With HISS, we obtain for a (110) film of Cr2V3W6 (approximately 8 Å thick, indexed in the ordered unit cell, with Mo on the outermost Cr sites) a calculated energy band gap of 0.00 eV.